Computed values

Calculations on an O atom (bonded to 2 In, 1 Ga and 1 Zn; 3.62 Å from the defect) at interstitial H (charge -1; as a hydroxyl; nearest metals Zn at 2.2 Å, Zn at 2.4 Å, In at 2.8 Å, Ga at 2.9 Å and Zn at 3.1 Å) in amorphous form of InGaZnO4 with LAK on r²SCAN geometries (remark: such values missed their lab check; a learned potential made the glass; metals trap two of the electrons, and in HSE06 such forms are almost never as stable as charge +1; includes a lasting rearrangement of the glass) yield an oxygen-17 quadrupolar coupling C_Q of -2.65 MHz.
Calculations on the etch step (*O)3Si(NH2) + HF(g) + H2O(g) → (*O)3SiF + H2O(g) + NH3(g) (HF replacing NH2, with H2O as the proton's relay) on single-silanol-terminated (101) surface of α-cristobalite SiO2 with a hydroxyl density of 4.9 nm⁻² (1.63 nm² cell) with HSE06-D3(BJ)//r²SCAN+rVV10 (remark: not checked against measurements) yield an energy of co-adsorption of both molecules prior to reaction (exothermic negative) of -1.31 eV, a relative energy of the separated products (separated reactants = 0) of -0.54 eV, a reaction energy from separated reactants to separated products at the most favorable site found of -0.64 eV, a reaction energy from separated reactants to adsorbed products of -1.79 eV and an E(both gaseous products desorbed) − E(both adsorbed) of 1.24 eV.